First-principles data

oxygen diffusion along the (11-23)[1-100] symmetric tilt grain boundary in hexagonal close-packed ruthenium | RPBE (remark: the same calculation in r2SCAN missed its lab check) | segregation energy from its most stable site in bulk Ru (negative if bound) -1.60 eV
ionization of the monoanion [TaO(C3H2O4)(OH)2(H2O)]⁻ to the dianion [TaO(C3H2O4)(OH)3]²⁻ and H⁺ in aqueous media, ligand, in any protonation state: malonate | r2SCAN-D4/SMD//B3LYP-D4 with 12 explicit outer waters (remark: the same calculation in ωB97M-V/SMD missed its lab check; the method's mean absolute error on like measurements is 2.6 log units) | pKa at 25 °C 4.3